## CS$_{2}$ (carbon disulfide) (space group Pbcn, No. 60), at 1.5 GPa
r2SCAN+D3(BJ) results
average volume per atom: 22.7 Å³/atom

## In$_{3}$AlGaP$_{2}$As$_{3}$ (space group Pm, No. 6), -2.4% uniaxial strain along [001]
HSE06 hybrid DFT results
average volume per atom: 24.7 Å³/atom

## VFeCoGa (space group F-43m), +1.6% uniaxial strain along [001]
DFT (PBEsol) results
average volume per atom: 11.4 Å³/atom

## LuCuCoP$_{2}$ (space group I$\bar{4}$m2, No. 119)
PET-OMat-S (machine-learned potential) results
average volume per atom: 13.9 Å³/atom

## CdBi$_{2}$S$_{4}$ (space group R$\bar{3}$m, No. 166), +0.75% uniaxial strain along [1-100]
r2SCAN+D3(BJ) results
average volume per atom: 24.3 Å³/atom

## YLuAu$_{6}$ (space group Pmm2, No. 25), +1.5% uniaxial strain along [001]
r2SCAN meta-GGA results
average volume per atom: 19.5 Å³/atom

## W$_{2}$Mo$_{2}$Se$_{3}$Te$_{5}$ (space group Cm, No. 8), at 8 GPa
rev-vdW-DF2 results
average volume per atom: 20.9 Å³/atom

## ordered Ga$_{0.625}$Al$_{0.375}$As (space group R3m, No. 160), -1% uniaxial strain along [11-20]
DFT (PBEsol) results
average volume per atom: 22.7 Å³/atom